Calculated properties

crystal	symmetry	theory	shear modulus G [GPa]	modulus of elasticity [GPa]	transverse contraction ratio	ρ_calc [g/cm3]	bulk modulus (K) [GPa]	universal anisotropy index (5G_V/GR + KV/KR − 6)	experimental value
CuInHfTe2Se	Cmcm	r2SCAN+rVV10	28.3	68.9	0.22	7.60	40.0	0.48	-
W3MoFe8	P3m1	r²SCAN	117	297	0.27	11.7	220	0.04	-
ZrGeF6	Fm-3m	r²SCAN	17.6	48.4	0.37	3.00	64.0	8.7	-
SrBi2O6	P-31m	r²SCAN	37.7	98.2	0.30	6.92	73.4	0.92	-
Bi2Ru2O7	Fd-3m	r²SCAN	86.5	225	0.30	8.82	189	0.01	-
CaNiGeH	P4/nmm	r²SCAN	36.0	89.5	0.24	4.67	56.6	0.72	-
BaLa2(Te3O8)(TeO3)2	C2/c	r²SCAN	27.4	69.2	0.26	5.77	47.5	1.2	-
V7Se12	C2/m	r2SCAN+rVV10	29.5	73.5	0.24	5.79	45.5	2.0	-
wolframite-type MnMoO4	P2/c	r2SCAN+U	39.9	109	0.36	5.20	127	4.2	MnMoO4 (α, C2/m): density = 4.05 g/cm³ (297 K, pycnometry)
Mg3Pd4In	I4/mmm	r²SCAN	28.8	79.6	0.38	7.88	112	8.6	-
DyRu2SiC	Cmcm	r²SCAN	84.2	221	0.31	9.03	196	0.31	-
Ba5PdSe4	I4/mmm	r2SCAN+rVV10	22.0	55.6	0.26	5.18	38.9	1.2	-
VCoNi6	Amm2	r²SCAN	105	272	0.29	8.92	217	1.0	-
Y8SeS3	R-3m	r2SCAN+rVV10	27.8	72.8	0.31	4.67	63.9	0.43	-
Y3Cu4Ga2	C2/m	r²SCAN	36.5	95.8	0.31	6.50	81.8	0.42	-
Sr2RuGa6	P-3m1	r²SCAN	26.7	69.4	0.30	6.30	56.2	0.82	-